Calculated properties

unsupported 6-cation-layer ZrO2 (001) slab cleaved from the monoclinic P21/c phase, surface cell: 2 × 1, adsorbates: none by one-shot HSE06 on r2SCAN+rVV10 orbitals and geometries (remark: not checked against measurements) => surface energy γ (mean of both faces) 1.44 J/m^2, ΔE vs. bulk monoclinic (P21/c) 401.1 meV per cation
hydroxylated (111) surface of MgO with a bridging OH coverage of 13.1 nm⁻², S atom (in CH3O3S; bonded to 3 O and C) of the adsorbed product of the step OH* + MeSO3H → O3SMe* + H2O, coverage 1.09 × 10¹⁴ cm⁻² by HSE06 ΔSCF on r2SCAN+rVV10 geometries (remark: not checked against measurements; the product may have lower forms) => S 2p3/2 core-level shift relative to S bonded to 3 O and C in gas-phase MeSO3H -3.24 eV
AlH2(acac)/Ru(0001), acac: acetylacetonate by r2SCAN+rVV10//rev-vdW-DF2 (remark: the same calculation in rev-vdW-DF2 missed its lab check on binding energies) => harmonic-oscillator adsorption free energy at 10 Pa, 200 °C -2.63 eV, harmonic-oscillator adsorption free energy at 10 Pa, 300 °C -2.34 eV, harmonic-oscillator adsorption free energy at 10 Pa, 400 °C -2.06 eV
zinc-doped wurtzite BeO (41.7% of cation sites), fully relaxed Be28Zn20O48 supercell, one special quasi-random structure by DFT-LDA (remark: not checked against measurements) => squared thickness-mode coupling factor k_t² 2.9 %
a-InGaZnO4 model prepared by cooling at 3 K/ps, In atom (bonded to 5 O; 3.21 Å from the defect) at interstitial H (charge +1; as a hydroxyl; nearest metals Zn at 2.6 Å, Ga at 2.6 Å, Zn at 2.7 Å, In at 2.8 Å and In at 3.2 Å) by r2SCAN meta-GGA (remark: not checked against measurements; a learned potential made the glass; includes a lasting rearrangement of the glass; without the cell's charged background, about 0.2 eV higher per unit of positive charge; with the core hole its sign may differ) => initial-state contribution to the In 1s binding energy shift from the average over In atoms in the defect-free film 0.28 eV, initial-state indium 1s core-electron binding energy minus that of the same atom without the defect -0.01 eV
β-AgMgSb, r2SCAN lattice parameters and atomic positions by HSE06 + Boltzmann transport with a constant mean free path (remark: the same calculation in r2SCAN missed its lab check) => apparent carrier concentration from the magnitude of the mean Hall coefficient at 295 K 0.580 ×10²² cm⁻³, Hall mobility per nm of mean free path at 295 K 1.53 cm² V⁻¹ s⁻¹
a-InGaZnO (In:Ga:Zn = 3:1:2), O atom (bonded to 2 In and 1 Ga at 1.99 to 2.32 Å), sample 2, generated by quenching, no defect introduced by LAK on r2SCAN geometries (remark: such values missed their lab check; a learned potential made the glass) => NQCC C_Q for ¹⁷O 4.28 MHz
gas-phase reaction Ru(allyl)2(cod) → Ru(allyl)(cod) + allyl, cod: 1,5-cyclooctadiene by a collision-limit estimate on ωB97M-V//PBE0-D3(BJ) (remark: not checked against measurements; unsure, as CCSD(T) disagrees) => log10(k∞,max/s⁻¹) at 200 °C -5.4, log10(k∞,max/s⁻¹) at 300 °C -0.7, log10(k∞,max/s⁻¹) at 400 °C 2.6
Si nitride Si-N bond cleavage by H2F3⁻ (Si(NH2)2(OH)-NHSiH3 cluster, aqueous phase), extra explicit waters: 3, etchant: 1 M, mechanism: associative, path: alternative to the lowest found by PBE0-D3(BJ)/SMD//B3LYP-D4 (remark: this method missed its lab check; ωB97M-V's Si-N barriers are far below those from measured etch rates) => ΔG‡ at 25 °C (maximum rise in G from the reactants or any prior minimum) 48.0 kJ/mol
vacancy-compensated Sr-doped Pca2₁ ZrO2, Sr on 3.12% of cation sites and vacancies on 1.56% of O sites, coherently strained (001) film, -1% biaxial, disorder represented by one Zr31SrO63 quasirandom cell, single ferroelectric domain, 1-axis long, 3-axis parallel to the fluorite-referenced polarization by DFT (PBEsol) (remark: not checked against measurements) => d33,eff of a clamped film along the film normal -3.36 pm/V
fluorine-terminated m-ZrO2(-111) with a F surface density of 18.0 nm⁻², reaction Zr* + 4 F* + 2 HCl(g) → Zr vacancy + ZrF2Cl2(g) + 2 HF(g) at a top Zr atom (originally bonded to already come out onto the surface, 6.4 Å from its site, and has 6 F), reconstructed surface, 1.33 nm² cell by r2SCAN+rVV10 (remark: this method missed its lab check on which materials etch; the surface has many rebuilt forms, and lower ones may exist; the surface is metastable, as it has a lower form) => overall ΔE per removed atom 2.92 eV
a-SiN:H ([H] = 20 at.%, cell composition Si44N62H26), reaction Si-H + CH3OH → Si-OCH3 + H2 of one molecule with one Si-H bond, at one 1.47 Å Si–H bond selected for a low transition-state energy, attacked Si coordinated by 1 H and 3 N, leaving H by 1 Si by rev-vdW-DF2 on r2SCAN+rVV10 geometries (remark: the same calculation in r2SCAN+rVV10 missed its lab check on reaction energies; the glass is a bond-switching model) => reaction energy ΔE (from the isolated molecule and bare glass, byproduct released as gas, negative if favorable) -0.84 eV
gadolinium-doped wurtzite Ga0.75Sc0.25N (4.17% of cation sites), fully relaxed Ga34Sc12Gd2N48 supercell, one special quasi-random structure by DFT (PBEsol) (remark: not checked against measurements) => static k value perpendicular to the c-axis at fixed strain 11.32, low-frequency dielectric constant for E ∥ c, clamped cell 13.86
the aqueous cleavage of the B-N bond of B(NH2)(OH)-NHB(NH2)2 (a cluster model of boron nitride) by F⁻, 3 further explicit waters, etchant at 1 mol/L, associative path by DLPNO-CCSD(T)/CBS//B3LYP-D4 plus ωB97M-V/SMD solvation (remark: this method missed its lab check; the change with temperature is unreliable) => lg(k/s⁻¹) per bond from Eyring theory at 80 °C and c(etchant) = 1 mol/L -3.6
α-quartz GeO2 [P3_121, no. 152], V_O–H_i pair, charge 0, spin 1/2, about C1 symmetry, nucleus: Ge with 3 O at 1.79 to 1.81 Å, with the most spin by HSE06 hybrid DFT (remark: this charge is never the stable one; the isotropic part lacks core polarization) => isotropic hyperfine coupling A_iso of the ⁷³Ge nucleus -679 MHz, ⁷³Ge anisotropic hf coupling A_aniso (A∥ = A_iso + 2A_aniso) -12.6 MHz
a-InGaZnO (In:Ga:Zn = 2:1:3), O atom (bonded to 1 In, 1 Ga and 1 Zn; 3.67 Å from the defect) at an O vacancy (charge 0; the missing O was bonded to 2 In, 1 Ga and 1 Zn; nearest metals Ga at 1.7 Å, In at 2.1 Å, In at 2.4 Å, Zn at 2.7 Å and Zn at 2.9 Å) by HSE06 on r2SCAN geometries (remark: such values missed their lab check; a learned potential made the glass; it may ionize in a larger cell) => NQCC C_Q for ¹⁷O 4.00 MHz